Calculated properties

Li4OBrI (I4mm) was studied in HSE06, where its mass per unit volume equals 3.473 g/cm^3, its mean nearest-neighbour distance equals 2.171 Å, its a-axis length equals 3.974 Å, its unit cell dimension c equals 15.17 Å and its avg. 1NN shell distance (Li site) equals 1.943 Å.

CaMg$_3$As$_2$N$_6$ (P1) was studied in r2SCAN, where its mass per unit volume equals 3.776 g/cm^3, its mean nearest-neighbour distance equals 1.898 Å, its a-axis length equals 5.076 Å, its b-axis lattice constant equals 5.883 Å, its unit cell dimension c equals 5.891 Å and its average nearest-neighbor distance around Mg (CN = 4) equals 2.106 Å.

Zn$_2$CdSe$_3$ (I2$_1$2$_1$2$_1$) was studied in HSE06, where its mass per unit volume equals 5.936 g/cm^3, its mean nearest-neighbour distance equals 2.534 Å, its a-axis length equals 4.114 Å, its b-axis lattice constant equals 6.962 Å, its unit cell dimension c equals 18.76 Å and its average nearest-neighbor distance around Zn (CN = 4) equals 2.524 Å.

Within r2SCAN+D3(BJ), HfZrTiSe$_6$ (P3m1) is found to have a mass per unit volume of 6.030 g/cm^3, a mean nearest-neighbour distance of 2.637 Å, an a-axis length of 3.701 Å, a unit cell dimension c of 18.37 Å and a ⟨d⟩ from the Se site to its 3 NNs of 2.637 Å.

SrSnS2 (P4/mmm) was studied in r2SCAN, where its mass per unit volume equals 4.298 g/cm^3, its mean nearest-neighbour distance equals 2.966 Å, its a-axis length equals 4.197 Å, its unit cell dimension c equals 5.932 Å and its ⟨d⟩ from the Sr site to its 6 NNs equals 2.967 Å.

BaZnO$_2$ (Cmcm) was studied in r2SCAN, where its mass per unit volume equals 6.290 g/cm^3, its mean nearest-neighbour distance equals 2.172 Å, its a-axis length equals 3.478 Å, its b-axis lattice constant equals 11.99 Å, its unit cell dimension c equals 5.945 Å and its ⟨d⟩ from the Ba site to its 7 NNs equals 2.806 Å.

HgPd$_2$Cu$_3$ (P$\bar{3}$m1) was studied in r2SCAN, where its mass per unit volume equals 11.91 g/cm^3, its mean nearest-neighbour distance equals 2.597 Å, its a-axis length equals 4.291 Å, its unit cell dimension c equals 5.278 Å, its average nearest-neighbor distance around Pd (CN = 8) equals 2.622 Å and its average nearest-neighbor distance around Hg (CN = 8) equals 2.653 Å.

Within r2SCAN, WCu (P4/mmm) is found to have a mass per unit volume of 14.95 g/cm^3, a mean nearest-neighbour distance of 2.633 Å, an a-axis length of 2.633 Å, a unit cell dimension c of 3.963 Å and a ⟨d⟩ from the Cu site to its 12 NNs of 2.690 Å.

BaCaLa2Rh (P4/mmm) was studied in r2SCAN, where its mass per unit volume equals 4.803 g/cm^3, its mean nearest-neighbour distance equals 3.096 Å, its a-axis length equals 5.638 Å, its unit cell dimension c equals 6.071 Å and its ⟨d⟩ from the Rh site to its 6 NNs equals 2.891 Å.

LuIr$_2$B$_2$N (I4/mmm) was studied in r2SCAN, where its mass per unit volume equals 13.64 g/cm^3, its mean nearest-neighbour distance equals 1.899 Å and its average nearest-neighbor distance around Lu (CN = 4) equals 2.686 Å.

Within r2SCAN, CdMgPt$_2$Al (I$\bar{4}$m2) is found to have a mass per unit volume of 10.19 g/cm^3, a mean nearest-neighbour distance of 2.651 Å, an a-axis length of 3.912 Å, a unit cell dimension c of 11.79 Å and a ⟨d⟩ from the Cd site to its 16 NNs of 3.300 Å.

Within r2SCAN+D3(BJ), HfTiSn$_2$S$_4$Se$_4$ (P1) is found to have a mass per unit volume of 5.281 g/cm^3, a mean nearest-neighbour distance of 2.533 Å, an a-axis length of 7.051 Å, a b-axis lattice constant of 7.140 Å, a unit cell dimension c of 7.305 Å and an average nearest-neighbor distance around Ti (CN = 6) of 2.535 Å.